Simulation summary

Formula  Case  Theory  Remark  top of the occupied states relative to that of the polar Pca2_1 phase, anion-aligned [eV]  Conduction band edge relative to that of the polar Pca21 phase, with levels aligned at the anions [eV]
monoclinic P21/c ZrO₂ co-doped with Si (6.25%) and Ce (6.25%) on the cation sublattice  no applied stress, one SQS realization with cell contents Zr₂₈Si₂Ce₂O₆₄  HSE06 on r2SCAN+rVV10 geometries  not checked against measurements; the monoclinic phase is strongly distorted  -0.14  -0.06
tetragonal (P42/nmc) Hf0.5Zr0.5O2 with Ga on 6.25% of the cation sites and P on 6.25% of the cation sites  stress-free, one quasi-random Hf14Zr14Ga2P2O64 cell  HSE06 on r2SCAN+rVV10 geometries  not checked against measurements; the tetragonal cell is distorted, and is tetragonal only on average  -0.19  0.15
Ga-doped monoclinic Hf₀.₇₅Zr₀.₂₅O₂ (P21/c) with Ga on 12.5% of cation sites and charge-compensating vacancies on 3.12% of O sites  no applied stress, one SQS realization with cell contents Hf₂₁Zr₇Ga₄O₆₂  HSE06 on r2SCAN+rVV10 geometries  not checked against measurements  0.10  -0.12
antipolar orthorhombic (Pbca) Hf0.75Zr0.25O2 with Ge on 6.25% of the cation sites  stress-free, one quasi-random Hf23Zr7Ge2O64 cell  HSE06 on r2SCAN+rVV10 geometries  not checked against measurements  0.12  -0.30